Computed values

DFT-HSE06 predicts that As on Al's site in α-Al2O3 (R-3c) (net spin 1 μB at charge -1 and 0 μB at charge -2) has a transition level above valence band (-1/-2) of 6.37 eV and a transition level below conduction band (-1/-2) of 1.74 eV.
HSE06 on r²SCAN+rVV10 geometries predicts that wurtzite-type GaN with magnesium substituted on 4.17% and germanium on 4.17% of the cation sites (fully relaxed, single Ga<sub>44</sub>Mg<sub>2</sub>Ge<sub>2</sub>N<sub>48</sub> SQS) (remark: this method missed its lab check) has a calculated band gap (counting any defect levels) of 3.2 eV.
RPBE//rev-vdW-DF2 gives the reaction Ru(CH2CHCHCH2)(PhEt)* → Ru(CH2CHCHCH)(PhEt)* + H* on Ru(10-15) precovered with 5.9 CO per nm² (1.69 nm² cell, PhEt: ethylbenzene) an energy of the transition state less that on the clean surface, both relative to the gas of 1.61 eV.
rev-vdW-DF2 gives HI on Mo(110) with 2.9 preadsorbed (CH<sub>3</sub>)<sub>3</sub>CN per nm² (1.75 nm² surface supercell) (remark: this method missed its lab check on clean surfaces; an adsorbed state may be short-lived; the clean surface's cell may differ in width) a change in adsorption energy from the clean surface (positive if weaker) of 0.26 eV.
DFT-r2SCAN predicts that Ar segregant at the N-terminated Cu(111)/TiN(111) coincidence interface (areal solute density 1/0.66 nm⁻², commensurate 4:3 surface cells, θ = 30°, ε(TiN) = -2.4%, -2.4%) (remark: this method missed its lab check; an idealized interface, with no sites tried inside the TiN) has a Rice-Wang change in the work of separation per solute atom (negative if embrittling) (solute on the Cu fracture surface) of -5.27 eV and a change in the work of separation per area (solute on the Cu fracture surface) of -1.27 J/m².
rev-vdW-DF2 gives the reaction Zr(CH3O)(MeCp)2* → Zr(MeCp)2* + CH3O* on Al-terminated D023-ZrAl3(110) (remark: this method puts whole depositions too far uphill) a reaction energy (each species adsorbed separately) of 0.06 eV.
DFT-r2SCAN gives H interstitial in amorphous In-Si-Zn-O (In:Si:Zn = 3:1:2) (N = 145 atoms, sample 2) (remark: a learned potential made the glass; the activation energy is too high, to judge by measurements on In-Ga-Zn oxides) a long-range migration barrier from the deepest site (charge +1) of 1.35 eV.
transition-state theory with Eckart tunneling on ωB97M-V//ωB97X-D3(BJ) predicts that the gas-phase ligand exchange NbF5 + BBr3 → NbBrF4 + BBr2F (remark: not checked against measurements; overstated, as the saddle lies below the reactants) has a log10 of the rate constant in cm³ molecule⁻¹ s⁻¹ (100 °C, high-pressure limit) of -14.4, a log10 of the rate constant in cm³ molecule⁻¹ s⁻¹ (200 °C, high-pressure limit) of -14.5, a log10 of the rate constant in cm³ molecule⁻¹ s⁻¹ (300 °C, high-pressure limit) of -14.5 and a log10 of the rate constant in cm³ molecule⁻¹ s⁻¹ (400 °C, high-pressure limit) of -14.5.
RPBE on r²SCAN geometries gives an Pd atom dissolved interstitially in amorphous Ti<sub>42</sub>Si<sub>8</sub>N<sub>50</sub> (relaxed from the largest voids, site-averaged) (remark: not checked against measurements; a learned potential made the glass; an estimate, as the glass settled further at some sites; the glass settled further at some sites) a solution energy (against bulk Pd) of 0.10 eV.
r²SCAN+rVV10 predicts that a Cl atom (in Cl4Ta; bonded to Ta, and to Zr of the surface; accepting an H bond from O; Cl-Ta 2.63 Å, Cl-surface Zr 2.75 Å) of the adsorbed product of the step O-H* + TaCl5 → O-TaCl4* + HCl on hydroxylated m-ZrO<sub>2</sub>(-111) slab with 4.5 bridge-bonded OH per nm² of surface (adsorption density 0.75 nm⁻²) (remark: the product may have lower forms) has a hydrogen-bond length from H to its acceptor (accepted from O) of 2.54 Å and a height above the adsorbate-free surface's top heavy atom of 1.5 Å.
r²SCAN+rVV10 predicts that polar orthorhombic (Pca21) Hf0.5Zr0.5O2 with Eu on 12.5% of the cation sites and compensating vacancies on 3.12% of the O sites (stress-free, one quasi-random Hf14Zr14Eu4O62 cell) has a mean Bader charge of Eu of 2.21 e, a mean Bader charge of Hf of 2.72 e, a mean Bader charge of Zr of 2.68 e and a mean Bader charge of O of -1.36 e.
HSE06 at r²SCAN's lattice predicts that a pair made of N replacing O and Hf replacing La in A-La<sub>2</sub>O<sub>3</sub> (charge 0, at a 4-fold site of O, C3v symmetry, local vibrational mode: the 2nd highest of 3, mainly a stretch of Hf-N) (remark: its lab check passed, but had no case like this) has a harmonic wavenumber of 599 cm-1.
RPBE//rev-vdW-DF2 gives the reaction Al(C2H5)* → Al* + C2H5* on Al-terminated Al3Ti(110) precovered with 10.7 C per nm² (1.4 nm² surface supercell) (remark: the surface itself rearranges; the layer rearranges into a lower form than its reference; the layer has a lower arrangement that the search missed; may include a further rebuilding of the surface) a reverse activation barrier from the separately adsorbed products of 0.80 eV.
DFT-r2SCAN predicts that interstitial C next to interstitial F in 4H-SiC (P63mc) (4H polytype, charge -2, Cs symmetry, local vibrational mode: the only one found about its light atoms, mainly a stretch of C-C) (remark: further local modes may be missing) has a share of the mode's kinetic energy (on the defect's C) of 0.49, a share of the mode's kinetic energy (on a C 1.44 Å from the defect's C) of 0.46 and an angle of the motion from the c axis (for the defect's C) of 77 degrees.
DFT-PBEsol predicts that an In interstitial defect in C-type Sc<sub>2</sub>O<sub>3</sub> (most stable configuration on the diffusion path) (remark: a rival form or path lies close; not checked against measurements) has a relaxation volume (charge +3, Fermi level at the valence band top) of 15.2 Å³ and a relaxation volume (charge +3, Fermi level at the conduction band bottom) of 18.1 Å³.
r²SCAN+rVV10+SOC gives a vacancy of Mo beside O on Se's site in free-standing monolayer 2H-MoSe2 (remark: such values missed their lab check) a transition level above valence band (+1/0) of -0.11 eV, a transition level below conduction band (+1/0) of 1.57 eV, a transition level relative to the vacuum level (+1/0) of -5.59 eV, a transition level above valence band (0/-1) of 0.75 eV, a transition level below conduction band (0/-1) of 0.71 eV and a transition level relative to the vacuum level (0/-1) of -4.73 eV.